First-principles data

formula  space group  theory  remark  E_form [eV per atom]
CuAuGe2  Pmn21  RPBE  doubtful: it includes the strain energy of another functional's geometry  0.13
Co3Pt3PdZn  P4mm  MACE-MPA-0 (machine-learned potential)  -  -0.17
HfPt2Se6  P-3m1  r²SCAN+rVV10  doubtful: it includes the strain energy of another functional's geometry  -0.81
PtCo3Ge2Si2  Pm  PET-OMat-S (machine-learned potential)  -  -0.40